Calculated properties

## I₆SnTl₄ (#55)
r²SCAN+rVV10 results
calculated band gap: 2.41 eV

## Ca₂GaN₄P (#82)
G0W0 with spin-orbit coupling results
calculated band gap: 5.41 eV

## La₃O₆V (#36)
HSE06 results
calculated band gap: 2.59 eV

## O₈SnTi₃ (#71)
HSE06 results
calculated band gap: 3.38 eV

## CoO₄₈Rh₈Sr₇Te₈ (#1)
HSE06 results
calculated band gap: 1.73 eV

## In2Ga4O9 (C2/m)
HSE06 results
calculated band gap: 3.62 eV

## Hf4NiBi2 (I4/mcm)
HSE06 results
calculated band gap: 0.00 eV

## LiMg6ScO8 (P4/mmm)
r²SCAN results
calculated band gap: 4.69 eV

## Ba₄In₂Se₅Te₂ (#127)
G0W0 with spin-orbit coupling results
calculated band gap: 3.00 eV

## Ca₂K₃O₆Ta (#12)
HSE06 results
calculated band gap: 5.66 eV

## BiCsS₂ (#166)
HSE06 results
calculated band gap: 1.96 eV
experiment: BiCsS2 (γ): band gap 1.1 eV

## CTi₆ (#162)
r²SCAN results
calculated band gap: 0.00 eV